DFT results

According to HISS, MgZn3Se4 (space group P-43m) (on the lattice of MgZn3Po4) has a calculated minimum direct band gap of 1.691 eV, an orientationally averaged effective hole mass (harmonic average) of 0.336 mₑ, a second-order elastic constant C11 of 32.28 GPa, a second-order elastic constant C12 of -2.62 GPa and a second-order elastic constant C44 of -36.66 GPa.

At the HSE06 level, CuHg2InSe4 (space group Cm, no. 8) shows a calculated minimum direct band gap of 0.235 eV.

According to PBEsol, Pb7Se3Te4 (space group R-3m, no. 166) (-1.6% [0001] uniaxial strain) has a calculated minimum direct band gap of 0.431 eV.

According to PBE0, CdZnPbSe4 (space group I-4, no. 82) has a calculated minimum direct band gap of 1.694 eV.

Experimentally, BaTiO3 (Pm-3m) has a band gap of 3.41 eV (thermal gap from high-temperature equilibrium conductivity (above 600 C), conductivity minimum vs PO2). According to HSE06, cubic BaTiO3 (space group Pm-3m) has a calculated minimum direct band gap of 3.287 eV.

According to GW (G0W0 from r2SCAN), Hg3ZnSTe3 (space group R3m, no. 160) (under +3.6% shear between [11-20] and [0001]) has a calculated minimum direct band gap of 0.349 eV.

According to GW (G0W0 from r2SCAN), C3H6WN2O6 (space group P21/m, no. 11) has a calculated minimum direct band gap of 6.387 eV.

At the LMBJ level, CsSr2BiO5 (space group Immm, no. 71) shows a calculated minimum direct band gap of 2.830 eV.

At the TASK level, double perovskite Ca2LaNbO6 shows a calculated minimum direct band gap of 4.556 eV.

At the revM11 level, ZnSnSSe (space group P63mc) (+1% biaxial strain in the (0001) plane) shows a calculated minimum direct band gap of 5.306 eV.

At the HSE06+D3 level, Hf2ZrSe6 (space group R-3, no. 148) shows a calculated minimum direct band gap of 1.868 eV.

According to B1WC, C20H18 (space group C2, no. 5) (biaxially strained by +2.4% in the (001) plane) has a calculated minimum direct band gap of 4.247 eV.